First-principles data

When C2H2* → CHC* + H* on θ-CuAl2(101) (Al/Cu-terminated) is calculated with r²SCAN+rVV10//rev-vdW-DF2 (remark: the same calculation in rev-vdW-DF2 missed its lab check), the activation barrier from the adsorbed reactant is 1.85 eV and the energy of the transition state relative to the gas-phase reactant is -0.39 eV.
When an O atom (neighbours Zn at 1.93 Å (which has 3 O), In at 2.07 Å (4 O), In at 2.14 Å (6 O); 2.59 Å from the defect) at an O vacancy with one H 2.0 Å away (charge 0; as H on metal; the missing O was bonded to 1 In, 1 Ga and 1 Zn; the metals nearest to the vacant site are Ga at 1.7 Å, In at 2.3 Å, Zn at 2.6 Å, Zn at 2.9 Å and Ga at 3.4 Å) in amorphous indium gallium zinc oxide with an atomic ratio of In:Ga:Zn = 2:1:1 is calculated with LAK on r²SCAN geometries (remark: a learned potential made the glass; this form is never the stable one in HSE06), the net s spin on the atom (in its PAW sphere) is 0.003 electrons and the net p spin on the atom (in its PAW sphere) is 0.058 electrons.
We ran r²SCAN on r²SCAN+rVV10 geometries on the adsorbed product of the step O-ZnEt* + H2O → O-Zn(OH)* + C2H6 (earlier: ZnEt2 binds at O-H and loses Et as C2H6) on rutile SnO2(110) bearing terminal and bridging OH at 4.7 and 4.7 nm⁻² respectively (coverage 0.78 per nm²) (remark: the product may have lower forms) and found that its shift of the vacuum level by the adsorbate (relative to the adsorbate-free surface) is 0.14 eV.
We ran DD-r²SCAN on the Cr_Ti defect in anatase TiO2 [I4_1/amd] (net spin 1 μB at charge +3 and 2 μB at charge +2) (remark: the same atoms are lower as another defect; the spin is unsure; the carrier changes its orbital on the way; from an extrapolated curve; such barriers missed their lab check, and real ones can be far lower) and found that its classical capture barrier from the configuration-coordinate curves (electron capture at charge +3) is 1.22 eV.
When one impact of a neutral 50 eV Ar atom on Si(111) bearing one H on each top Si atom, 5.2 per nm² of these then exchanged for Cl (incident along the normal, aimed at a point 0.1 Å from the highest Si atom, on a line that passes 0.10 Å from H 1.5 Å above the top and 0.10 Å from Si at the top, slab at 0 K) is calculated with PBEsol on r²SCAN geometries (remark: not checked against measurements; one trajectory, not a mean), the lasting energy change (of the relaxed slab and whatever left it, at rest, over the untouched slab and the free projectile) is 8.71 eV.
We ran RPBE//rev-vdW-DF2 on the reaction Si2Cl6* → 2 SiCl3* on Ni-terminated δ-Ni2Si(100) (axes b < a < c) precovered with 13.4 Si per nm² (1.05 nm² cell) (remark: a lower path, on which other bonds change too, may exist; only an estimate, as no saddle converged; it binds differently on the clean surface; the clean surface's value is doubtful) and found that its energy of the transition state less that on the clean surface, both relative to the gas is 1.08 eV.
We ran LAK on r²SCAN geometries on an H atom (neighbours Ga at 1.66 Å (which has 4 O), Zn at 1.70 Å (4 O); nearest O at 2.46 and 2.56 Å) at an O vacancy holding two H (charge 0; as two H on metals; the missing O was bonded to 2 In, 1 Ga and 1 Zn; nearest metals In at 2.0 Å, In at 2.2 Å, Ga at 2.3 Å, Zn at 2.8 Å and Ga at 3.3 Å) in amorphous In-Ga-Zn oxide (In:Ga:Zn = 3:1:2) (remark: such values missed their lab check, which had only other elements; a learned potential made the glass; includes a lasting rearrangement of the glass) and found that its quadrupole coupling C_Q of ²H is 0.088 MHz and its field-gradient asymmetry η is 0.15.
We ran harmonic transition-state theory on r²SCAN+rVV10//rev-vdW-DF2 on the reaction CH3CH(CH2)NCHCHNCH(CH3)CH3* → CH3CH(CH3)NCHCHNC(CH2)CH3* + H* on Al-terminated NiAl(100) (remark: the same calculation in rev-vdW-DF2 missed its lab check on barriers) and found that its log10 of the forward rate constant in s⁻¹ (200 °C) is 5.7, its log10 of the forward rate constant in s⁻¹ (300 °C) is 7.0, its log10 of the forward rate constant in s⁻¹ (400 °C) is 7.9 and its log10 of the backward rate constant in s⁻¹ (300 °C, per site at unit coverages) is 6.3.
When an O atom (bonded to 1 In and 2 Zn; 3.82 Å from the defect) at an O vacancy (charge 0; the missing O was bonded to 4 Zn; nearest metals Zn at 1.6 Å, Zn at 1.8 Å, Zn at 1.8 Å, Zn at 2.9 Å and Zn at 3.1 Å) in amorphous indium gallium zinc oxide with an atomic ratio of In:Ga:Zn = 1:3:6 is calculated with LAK on r²SCAN geometries (remark: such values missed their lab check; a learned potential made the glass), the quadrupole coupling C_Q of ¹⁷O is 4.76 MHz.
When interstitial Mo in ScAl7N8 [Cm] (an ordered alloy) is calculated with r2SCAN, the Bader charge of the Mo atom (defect charge -1) is -0.54 e.
When the hydrolytic cleavage in water of the silicon–fluorine bond on a halogen-etched silicon surface modeled as a Si(SiH3)3–F cluster (4 further explicit waters, in pure water, associative path) is calculated with ωB97M-V/C-PCM//B3LYP-D4 (remark: this method missed its lab check), the Gibbs energy barrier at 25 °C (largest rise from the reactants or any minimum reached first) is 89.4 kJ/mol and the log10 of the Eyring rate per bond in s⁻¹ (25 °C, in pure water) is -2.9.
When O interstitial in amorphous In2O3 (Fermi level at the conduction band minimum, against ½O2) is calculated with HSE06 (remark: a learned potential made the glass; not checked against measurements, and a related check on crystals missed), the standard deviation over sites of the formation energy (charge -2) is 0.32 eV.
We ran rev-vdW-DF2 on H substituting for one Al atom at a depth of 4.7 Å in Al(111) (H sits at the side of the vacancy, whose formation is included) and found that its height of H above the clean surface's top atoms is -3.24 Å, its displacement of H from the lattice site is 1.46 Å, its distance from H to the nearest Al is 1.85 Å, its Bader charge of H is -0.94 e and its largest displacement of a host atom is 0.10 Å.
When bare m-ZrO2(001) + 11.2 HBr(ads)/nm² in a rearranged geometry (1.07 nm² cell) is calculated with r²SCAN+rVV10 (remark: a rebuilt layer, which a real surface needn't reach), the mean Bader charge (added Br bonded to 1 Zr) is -0.58 e and the mean Br-Zr bond length (added Br bonded to 1 Zr) is 2.577 Å.
We ran r²SCAN molecular dynamics on one impact of a neutral 25 eV Ar atom on single free-standing layer of hexagonal BN (incident along the normal, on a line that passes 0.08 Å from N at the top and 1.38 Å from B at the top, slab at 0 K) (remark: one trajectory, not a mean) and found that its kinetic energy of the atoms that stay (at the run's end, after 376 fs) is 7.77 eV, its gain in potential energy (at the run's end, after 376 fs) is 7.02 eV and its energy carried off by the damping that stands for the surrounding solid (at the run's end, after 376 fs) is 7.81 eV.
We ran HISS on an O vacancy near the interface of SiO2 on the polar faces of 4H-SiC (5.6 Å into the amorphous SiO2 from interface 2, the C face, (000-1), of 4H-SiC against SiO2, total charge 0, reaction: Si-Si + H2O → Si-OH + H-Si) (remark: one path at one site in one model; an end point may not be fully relaxed; not checked against measurements) and found that its energy of the initial state relative to the neutral site alone and H2O in the gas is -0.02 eV, its energy of the transition state relative to the neutral site alone and H2O in the gas is 1.94 eV and its energy of the final state relative to the neutral site alone and H2O in the gas is -1.37 eV.